{"formula": "BaCaPa2O7", "sg": "#119", "xc": "r²SCAN", "effective mass of conduction electrons within the a–b plane [mₑ]": 16}
{"formula": "pyrochlore praseodymium stannate", "xc": "r²SCAN", "O 2p orbital occupancy per atom": 5.0, "oxygen 2p band centre (filled states only, valence band top at zero) [eV]": -1.77}
{"formula": "WFeB3", "sg": "#63", "xc": "r²SCAN", "density of states at the Fermi energy [per eV per atom]": 0.34}
{"formula": "half-Heusler YPdSb", "xc": "r²SCAN", "electron effective mass mn* (density of states) [mₑ]": 2.4, "Nc at 300 K [per cm³]": 9.3e+19, "spacing of the two lowest CBs [eV]": 1.78, "effective mass (holes) [mₑ]": 0.21, "valence band DOS mass [mₑ]": 0.63, "valence-band effective DOS at 300 K [per cm³]": 1.2e+19}
{"formula": "Ba2SrAg2", "sg": "#127", "xc": "r²SCAN", "elastic tensor component C11 [GPa]": 29.7, "elastic tensor component C12 [GPa]": 14.5, "elastic tensor component C13 [GPa]": 16.8, "elastic tensor component C33 [GPa]": 31.6, "elastic tensor component C44 [GPa]": 13.7, "elastic tensor component C66 [GPa]": 10.3}
{"formula": "Tl2Cu3RhF12", "sg": "#12", "xc": "r2SCAN+U", "magnetic moment per atom [Bohr magnetons per atom]": 0.00}
{"formula": "NaF2", "sg": "#71", "xc": "r²SCAN", "formation energy from the elements [eV atom⁻¹]": -1.98}
{"formula": "Ba2PdNbO6", "sg": "#225", "xc": "r²SCAN", "elastic tensor component C11 [GPa]": 159, "elastic tensor component C12 [GPa]": 155, "elastic tensor component C44 [GPa]": 79.2}
{"formula": "Ti2FeIn", "sg": "#123", "xc": "r²SCAN", "ħω_p (intraband, unscreened) [eV]": 3.08, "minimum unscreened plasma energy over polarizations [eV]": 2.25, "lowest bulk plasmon energy [eV]": 14.04, "solar energy absorption of an opaque layer [%]": 46, "luminous transmittance of a 10 nm thick film [%]": 22, "bandwidth of hyperbolic dispersion [eV]": 0.00}
{"formula": "Sr2MgS3", "sg": "Pnma", "xc": "r2SCAN + SOC", "SOC-induced valence-band spin splitting [meV]": 0.00, "linear spin-splitting coefficient for holes [eV Å]": 0.00, "conduction-band spin splitting Δc [meV]": 0.00, "SOC-induced spin-splitting parameter α (conduction band) [eV Å]": 0.00}
{"formula": "LaY3Ni8", "sg": "#160", "xc": "r²SCAN", "average Bader volume of La [Å³]": 19.6, "average Bader volume of Y [Å³]": 14.5, "average Bader volume of Ni [Å³]": 15.2}
{"formula": "BaCa2MgTe4", "sg": "Cmcm", "xc": "r2SCAN+rVV10 shifted to the HSE06 gap", "long-wavelength index of refraction": 2.42, "electronic part of the relative permittivity (εel)": 5.87, "refractive index at a wavelength of 589 nm": 2.61, "double refraction at long wavelengths": 0.023, "birefringence at 589 nm": 0.011, "direct-transition absorption onset at α = 1 × 10⁴ cm⁻¹ [eV]": 2.84}
{"formula": "NaCuF2", "sg": "#166", "xc": "HSE06", "computed direct band gap [eV]": 4.96, "computed Eg^SOC [eV]": 3.58}
{"formula": "Cs2SrCaCl6", "sg": "Fm-3m", "xc": "r2SCAN+rVV10", "distance between the nearest calcium and chlorine atoms [Å]": 2.68, "distance between the nearest strontium and chlorine atoms [Å]": 2.81, "distance between the nearest cesium and chlorine atoms [Å]": 3.88}
{"formula": "VW2Mo3", "sg": "#65", "xc": "r²SCAN", "elastic tensor component C11 [GPa]": 436, "elastic tensor component C12 [GPa]": 166, "elastic tensor component C13 [GPa]": 222, "elastic tensor component C22 [GPa]": 496, "elastic tensor component C23 [GPa]": 168, "elastic tensor component C33 [GPa]": 442}
{"formula": "SrAgAlF6", "sg": "#163", "xc": "r²SCAN", "electron effective mass mn* (density of states) [mₑ]": 0.62, "Nc at 300 K [per cm³]": 1.2e+19, "spacing of the two lowest CBs [eV]": 1.74, "effective mass (holes) [mₑ]": 10, "valence band DOS mass [mₑ]": 27, "valence-band effective DOS at 300 K [per cm³]": 3.5e+21}